Computed values

When Ca2Au (space group No. 64) (+1% uniaxial strain along [100]) is calculated with HISS, the electronic density of states near the Fermi level (within about 0.2 eV) is 0.580 states/eV per atom.
When La2AsTe (space group P4/mmm) is calculated with r2SCAN meta-GGA, the electronic density of states near the Fermi level (within about 0.2 eV) is 0.405 states/eV per atom and the average Fermi velocity is 6.616 10⁵ m/s.
We ran vdW-DF3-opt2 on Au2HgSnSeTe3 (space group No. 8) (remark: doubtful: the cells may differ in a second way, such as a distortion that only some of them made, so their differences needn't come from the stated change) and found that its electronic density of states near the Fermi level (within about 0.2 eV) is 0.102 states/eV per atom.
We ran MS0 on Pt3Ag2 (space group No. 164) and found that its electronic density of states near the Fermi level (within about 0.2 eV) is 0.792 states/eV per atom.
We ran HSE06 hybrid DFT on FePd (space group No. 141) (+0.5% biaxial strain in the (001) plane) and found that its electronic density of states near the Fermi level (within about 0.2 eV) is 0.631 states/eV per atom, its near-EF spin polarization is -63.77 %, its maximum spin magnetic moment on a single atom is 3.517 μB, its energy relative to the unstrained structure is 0.201 meV atom⁻¹ and its direction-averaged in-plane stress σip (positive for tension) is 0.759 GPa. In experiments on unstrained FePd (CuAu (L1_0) type, ordered, P4/mmm), the ordered moment is 2.9 μB (for Fe, extrapolated to 0 K, neutron diffraction and magnetization).
We ran HISS+SOC on AuAg2Sn (space group No. 119) and found that its electronic density of states near the Fermi level (within about 0.2 eV) is 0.181 states/eV per atom and its average Fermi velocity is 12.49 10⁵ m/s.
We ran r2SCAN+rVV10 on La2Ni (space group I4/mcm) and found that its electronic density of states near the Fermi level (within about 0.2 eV) is 1.026 states/eV per atom.
When VWP2 (space group Imm2) is calculated with HSE06 hybrid DFT, the electronic density of states near the Fermi level (within about 0.2 eV) is 0.372 states/eV per atom and the average Fermi velocity is 4.996 10⁵ m/s.
We ran DFT (PBEsol) on Ba2YZrO6 (space group No. 12) (+2.4% biaxial strain in the (001) plane, other dimensions held) and found that its electronic density of states near the Fermi level (within about 0.2 eV) is 1.048 states/eV per atom, its energy relative to the unstrained structure is 14.07 meV atom⁻¹ and its direction-averaged in-plane stress σip (positive for tension) is 5.813 GPa.
We ran HSE06 hybrid DFT on V2Fe (space group No. 164) and found that its electronic density of states near the Fermi level (within about 0.2 eV) is 0.253 states/eV per atom, its Hill shear modulus is 131.2 GPa, its Hill Young's modulus EH is 334.8 GPa, its C11 is 413.2 GPa, its C12 is 153.4 GPa and its C13 is 178.5 GPa.
When HfPbSe3Te (space group No. 156) is calculated with r2SCAN+D3(BJ), the electronic density of states near the Fermi level (within about 0.2 eV) is 0.160 states/eV per atom.
We ran DFT-LDA on TaPtCoAl (space group No. 99) and found that its electronic density of states near the Fermi level (within about 0.2 eV) is 0.548 states/eV per atom and its average Fermi velocity is 3.615 10⁵ m/s.
We ran r2SCAN+SOC on In2N (space group R-3m) and found that its electronic density of states near the Fermi level (within about 0.2 eV) is 0.246 states/eV per atom.
When InGa3N3Sb (space group No. 156) is calculated with r2SCAN+SOC, the electronic density of states near the Fermi level (within about 0.2 eV) is 0.135 states/eV per atom.
When ZrRuZn (space group No. 189) is calculated with AM05, the electronic density of states near the Fermi level (within about 0.2 eV) is 0.682 states/eV per atom.
When Hf2NbC3 (space group No. 164) (-0.8% uniaxial strain along [0001]) is calculated with r2SCAN+SOC, the electronic density of states near the Fermi level (within about 0.2 eV) is 0.248 states/eV per atom, the energy relative to the unstrained structure is 1.108 meV atom⁻¹ and the uniaxial stress (+ tensile, − compressive) is -3.831 GPa.
We ran HSE03 on La3AuAl3Si2 (space group P-62m) and found that its electronic density of states near the Fermi level (within about 0.2 eV) is 0.413 states/eV per atom.
When HfWPtS6 (space group P3m1) is calculated with DFT-LDA, the electronic density of states near the Fermi level (within about 0.2 eV) is 0.193 states/eV per atom.
We ran r2SCAN meta-GGA on NbCo2Cu (space group No. 225) and found that its electronic density of states near the Fermi level (within about 0.2 eV) is 0.340 states/eV per atom and its average Fermi velocity is 3.370 10⁵ m/s.
We ran DFT (PBEsol) on Zr3NbN4 (space group No. 139) and found that its electronic density of states near the Fermi level (within about 0.2 eV) is 0.374 states/eV per atom.
When YZrZn2 (space group No. 225) is calculated with r2SCAN+D3(BJ)-ATM, the electronic density of states near the Fermi level (within about 0.2 eV) is 0.940 states/eV per atom and the average Fermi velocity is 2.586 10⁵ m/s.
We ran DFT (PBEsol) on CoCrN2 (space group No. 186) and found that its electronic density of states near the Fermi level (within about 0.2 eV) is 0.636 states/eV per atom, its Hill shear modulus is 164.1 GPa, its Hill Young's modulus EH is 422.2 GPa, its C11 is 535.8 GPa, its C12 is 191.8 GPa and its C13 is 154.6 GPa.
We ran DFT-LDA on MoRuIrO6 (space group No. 156) (+1% biaxial strain in the (0001) plane, other dimensions held) and found that its electronic density of states near the Fermi level (within about 0.2 eV) is 0.303 states/eV per atom, its near-EF spin polarization is -9.11 % and its maximum spin magnetic moment on a single atom is 1.515 μB.
We ran r2SCAN+rVV10 on Mg5ZnSe (space group P4/mmm) and found that its electronic density of states near the Fermi level (within about 0.2 eV) is 0.355 states/eV per atom.
When ZrCu2Ga (space group Fm-3m) (-2.25% uniaxial strain along [111]) is calculated with optB88-vdW, the electronic density of states near the Fermi level (within about 0.2 eV) is 0.310 states/eV per atom, the average Fermi velocity is 7.199 10⁵ m/s, the energy relative to the unstrained structure is 4.498 meV atom⁻¹ and the uniaxial stress (+ tensile, − compressive) is -4.566 GPa.
We ran HSE06 hybrid DFT on CdRhNiIn (space group No. 216) and found that its electronic density of states near the Fermi level (within about 0.2 eV) is 0.460 states/eV per atom and its average Fermi velocity is 5.761 10⁵ m/s.
We ran DFT (PBEsol) on DyWO4 (space group No. 65) (remark: doubtful: the cells may be in different spin or electronic states, so their differences needn't come from the stated change) and found that its electronic density of states near the Fermi level (within about 0.2 eV) is 1.328 states/eV per atom.
When AuZn5 (space group No. 189) (-1.5% biaxial strain in the (0001) plane) is calculated with BEEF-vdW, the electronic density of states near the Fermi level (within about 0.2 eV) is 0.249 states/eV per atom, the energy relative to the unstrained structure is 1.956 meV atom⁻¹ and the direction-averaged in-plane stress σip (positive for tension) is -0.962 GPa.
We ran optB88-vdW on Mo3S4Se2 (space group No. 8) and found that its electronic density of states near the Fermi level (within about 0.2 eV) is 0.419 states/eV per atom.
We ran TASK on MoPdNi2Ge2 (space group No. 99) (-1.5% uniaxial strain along [001], other dimensions held) and found that its electronic density of states near the Fermi level (within about 0.2 eV) is 0.735 states/eV per atom.
We ran r2SCAN-L on Cu3S2 (space group No. 155) and found that its electronic density of states near the Fermi level (within about 0.2 eV) is 1.051 states/eV per atom.
We ran DFT (PBEsol) on V4Ni (space group No. 12) and found that its electronic density of states near the Fermi level (within about 0.2 eV) is 1.105 states/eV per atom, its Hill shear modulus is 70.11 GPa, its Hill Young's modulus EH is 188.8 GPa, its Poisson's ratio (Hill) is 0.346, its isotropic aggregate VP is 6.486 km s⁻¹ and its transverse elastic wave velocity in the polycrystal is 3.147 km s⁻¹.